Ni3Li5N3 (space group P-62m), after r2SCAN structural relaxation
functional: DFT (r2SCAN)
average carrier speed at the Fermi level: 6.13 ×10⁵ m/s

gas-phase reaction In(SiMe3)3 → In(SiMe3)2 + SiMe3
functional: PBE0-D3(BJ)
In-L bond length in the reactant (L = leaving ligand, bound through Si): 2.600 Å
total Wiberg-Mayer bond order to the dissociating ligand: 0.91
relaxed force constant of the bond that breaks: 109 N/m
q_Bader(LG), reactant (LG = leaving group): -0.12 e
electronic dissociation energy to frozen fragments: 251 kJ/mol